Calculated properties

LaSc3Zn4 (P4/mmm), neutral Sc vacancy (site 3 of 3), 32-atom cell
functional: hybrid DFT (HSE06)
density of states within about 0.4 eV of the Fermi level: 0.684 states/eV per atom

Au1 Nb2 Ta3 (P4/mmm, tetragonal), neutral interstitial helium atom (Heᵢ), 24-atom simulation cell
functional: DFT (r2SCAN)
density of states within about 0.4 eV of the Fermi level: 0.812 states/eV per atom

Hf3Fe2Ni (P4/mmm), neutral Hf vacancy (next to 8 Fe), 24-atom cell
functional: LAK
density of states within about 0.4 eV of the Fermi level: 0.553 states/eV per atom

C5 Cr2 Ti2 W1 (R3̄m, rhombohedral), molybdenum dopant on a tungsten site (Mo_W), 1 of 4 replaced
functional: DFT (PBEsol)
density of states within about 0.4 eV of the Fermi level: 0.513 states/eV per atom
spin polarisation near the Fermi level: 19.76 %
net spin moment of the cell: 8.484 μB
largest spin moment on one atom: 1.077 μB

PtNb2S4Se2 (C2/m)
functional: r2SCAN+D3(BJ)
density of states within about 0.4 eV of the Fermi level: 0.155 states/eV per atom
shear modulus (Hill average): 26.56 GPa
Young's modulus (Hill average): 66.89 GPa
Poisson's ratio (Hill average): 0.259

Nb12 Sb3 Ta1 (Pmmm, orthorhombic), neutral antisite antimony on the niobium sublattice (Sb_Nb) (site 2 of 5), 32-atom simulation cell
functional: hybrid DFT (HSE06)
remark: doubtful: the average over energy may be far from the value at the Fermi level itself, and can even change the other way
density of states within about 0.4 eV of the Fermi level: 0.521 states/eV per atom

Cr1 Ir6 Ti1 (P6̄m2, hexagonal), nickel dopant on an iridium site (Ni_Ir) (site 2 of 2), 1 of 18 replaced
functional: v2-sregTM
density of states within about 0.4 eV of the Fermi level: 0.640 states/eV per atom

Ba2UCoS6 (Fm-3m), neutral U vacancy, 40-atom cell
functional: DFT (PBEsol)
density of states within about 0.4 eV of the Fermi level: 0.728 states/eV per atom
net spin moment of the cell: 0.000 μB
largest spin moment on one atom: 0.000 μB